First-principles data

Within rev-vdW-DF2, the reaction Ta(CH3)2Cl2* → Ta(CH3)Cl2* + CH3* on Si-terminated TaSi2(10-12) (remark: this method missed its lab check; the surface itself rearranges; the saddle has no imaginary mode on a rigid slab; the saddle is mainly another motion than the bond's breaking) is found to have an activation barrier relative to the adsorbed reactant of 0.26 eV.
Within rev-vdW-DF2, PF3* → PF2* + F* on Rh(211) (remark: this method missed its lab check) is found to have an activation barrier relative to the adsorbed reactant of 0.64 eV and an apparent activation barrier, referenced to the gas-phase reactant of -1.21 eV.
the reaction cyclo[CH2CHCHCHCHCH]* → C6H6* + H* on Si-terminated tetragonal WSi2(112) was studied in rev-vdW-DF2 (remark: this method missed its lab check), where its activation barrier relative to the adsorbed reactant equals 0.86 eV.
Within r2SCAN+rVV10//rev-vdW-DF2, CH2NH* → CHNH* + H* on Ru(10-15) (remark: the same calculation in rev-vdW-DF2 missed its lab check) is found to have an activation barrier relative to the adsorbed reactant of 0.32 eV and an apparent activation barrier, referenced to the gas-phase reactant of -2.28 eV.
Within optB88-vdW//rev-vdW-DF2, the dissociation of adsorbed SiH2OH into adsorbed SiHOH and adsorbed H on the Ru/Si-terminated (110) surface of CsCl-type RuSi (remark: the same calculation in rev-vdW-DF2 missed its lab check) is found to have an activation barrier relative to the adsorbed reactant of 0.53 eV.
the reaction Ta(N(CH3)2)4* → Ta(N(CH3)2)3* + N(CH3)2* on N-terminated ε-TaN(10-11) was studied in r2SCAN+rVV10//rev-vdW-DF2 (remark: the same calculation in rev-vdW-DF2 missed its lab check), where its activation barrier relative to the adsorbed reactant equals 0.03 eV.
Within rev-vdW-DF2, the reaction C2H2* → CHC* + H* on Si-terminated hexagonal MoSi2(10-11) (remark: this method missed its lab check) is found to have an activation barrier relative to the adsorbed reactant of 1.43 eV and an apparent activation barrier, referenced to the gas-phase reactant of -1.31 eV.
Within optB88-vdW//rev-vdW-DF2, H atom transfer from adsorbed Mo(OH) to the Si-terminated Mo5Si3(110) surface, leaving MoO* (remark: the same calculation in rev-vdW-DF2 missed its lab check; the barrier may be too low, as DFT didn't follow the whole path) is found to have an activation barrier relative to the adsorbed reactant of 1.12 eV.
SiH3SiH* dissociation into SiH3* + SiH* on the silicon-terminated (210) surface of TiSi (b < c < a setting) was studied in RPBE//rev-vdW-DF2, where its activation barrier relative to the adsorbed reactant equals 0.52 eV.
Within RPBE//rev-vdW-DF2, the reaction CN* → C* + N* on Ni/Si-terminated NiSi(010) (axes b < a < c) is found to have an activation barrier relative to the adsorbed reactant of 1.86 eV.
detachment of C2H4 from surface-bound Cu(C2H4), with both C2H4 and Cu staying adsorbed, on Cu(111) was studied in RPBE//rev-vdW-DF2 (remark: the top lies below the separated reactants or products), where its activation barrier relative to the adsorbed reactant equals 0.84 eV.
CHCC* dissociation into CH* and C2* on the Al/Co-terminated CoAl(110) surface was studied in rev-vdW-DF2 (remark: this method missed its lab check; the barrier may be too low, as DFT didn't follow the whole path), where its activation barrier relative to the adsorbed reactant equals 0.77 eV.